EAM (force field) run on Fe4Pt4Ni in I4/mmm finished: modulus of rigidity (Hill average) = 50.66 GPa, polycrystalline Young's modulus (Hill) = 140.3 GPa, elastic modulus C11 = 295.8 GPa, elastic modulus C12 = 124.7 GPa, elastic modulus C13 = 184.2 GPa, elastic modulus C33 = 242.2 GPa
HISS run on LaYO3 in C2/m, #12 finished: modulus of rigidity (Hill average) = 49.85 GPa, polycrystalline Young's modulus (Hill) = 133.4 GPa, mixing energy relative to La2O3 and Y2O3 in the P-3m1 structure = 30.47 meV atom⁻¹, Poisson's ratio νH in the Hill approximation = 0.339, longitudinal sound speed in the polycrystalline material = 5.766 km s⁻¹, polycrystalline transverse sound velocity = 2.849 km s⁻¹
hybrid DFT (HSE06) run on Cs3KAg2As2 in Pm, #6 finished: modulus of rigidity (Hill average) = 6.61 GPa, polycrystalline Young's modulus (Hill) = 17.55 GPa, Poisson's ratio νH in the Hill approximation = 0.327, longitudinal sound speed in the polycrystalline material = 2.363 km s⁻¹, polycrystalline transverse sound velocity = 1.197 km s⁻¹, Debye characteristic temperature from elastic data = 120.8 K
MEAM (force field) run on Cr2Fe5 in I4/mmm, #139 finished: modulus of rigidity (Hill average) = 86.39 GPa, polycrystalline Young's modulus (Hill) = 222.8 GPa, elastic modulus C11 = 272.0 GPa, elastic modulus C12 = 122.0 GPa, elastic modulus C13 = 140.8 GPa, elastic modulus C33 = 239.3 GPa
PET-OMat-S (machine-learned potential) run on InGa3ScAlN6 in R3, #146 finished: modulus of rigidity (Hill average) = 76.38 GPa, polycrystalline Young's modulus (Hill) = 195.8 GPa, elastic modulus C11 = 261.6 GPa, elastic modulus C12 = 109.5 GPa, elastic modulus C13 = 92.99 GPa, elastic modulus C33 = 236.0 GPa
EAM (force field) run on Pd3Cu in P63/mmc, #194 finished: modulus of rigidity (Hill average) = 47.67 GPa, polycrystalline Young's modulus (Hill) = 131.1 GPa, elastic modulus C11 = 256.9 GPa, elastic modulus C12 = 156.4 GPa, elastic modulus C13 = 119.8 GPa, elastic modulus C33 = 266.2 GPa
PET-OMAD-S (machine-learned potential) run on Sc2PdSi2 in P4/mbm, #127 finished: modulus of rigidity (Hill average) = 74.44 GPa, polycrystalline Young's modulus (Hill) = 183.3 GPa, elastic modulus C11 = 198.1 GPa, elastic modulus C12 = 79.40 GPa, elastic modulus C13 = 73.13 GPa, elastic modulus C33 = 177.1 GPa
MACE-MPA-0+D3(BJ) (machine-learned potential) run on MgCdSeTe in I212121, #24 finished: modulus of rigidity (Hill average) = 13.08 GPa, polycrystalline Young's modulus (Hill) = 35.60 GPa, Poisson's ratio νH in the Hill approximation = 0.361